NaAu3VTe4 (P-43m, no. 215) | rMS-RPBEl | calculated E_gap: 0.00 eV
SrCd6ZnAg3 (Amm2, no. 38), at 4 GPa | GGA-PBEsol | calculated E_gap: 0.00 eV
Mg2HgZnS4 (Cm, no. 8) | HSE | calculated E_gap: 2.41 eV
PbSiN2 (I-42d), on the lattice of CaSiN2 | GGA-PBEsol | calculated E_gap: 0.33 eV
Zn2AlBiO6 (R3, no. 146) | DSH | calculated E_gap: 2.69 eV
Mn2TaS4 (C2/m, no. 12) | HSE | calculated E_gap: 0.00 eV
Na2AgCuTe2 (P-6m2) | GGA-PBEsol | calculated E_gap: 0.25 eV
SbN2F5 (Immm) | GW (G₀W₀@HSE06) | calculated E_gap: 9.92 eV
Ti8NiHg3 (P4/mmm, no. 123), on the lattice of Ti8NiZn3 | DFT-LDA | calculated E_gap: 0.00 eV
MgCd3O4 (Pmmm, no. 47), -1.5% biaxial strain in the (001) plane | GGA-PBEsol | calculated E_gap: 0.00 eV
CoV (Pm-3m, no. 221), +1% uniaxial strain along [110], other dimensions held | LAK | calculated E_gap: 0.00 eV
In2Al4As5Bi (P3m1) | HSE | calculated E_gap: 0.35 eV
ErTiSi (P4/nmm, no. 129), +2.4% biaxial strain in the (110) plane | r²SCAN (remark: doubtful: the cell isn't fully relaxed) | calculated E_gap: 0.00 eV
CuAgSb2Se4 (Pmn21), on the lattice of CuAgSb2S4 | HSE | calculated E_gap: 1.05 eV
TlGaF6 (R-3), -1.5% biaxial strain in the (0001) plane | GW (G₀W₀@HSE06) | calculated E_gap: 6.88 eV
InTaNi2 (P4/mmm), on the lattice of AlTaNi2 | AM05 | calculated E_gap: 0.00 eV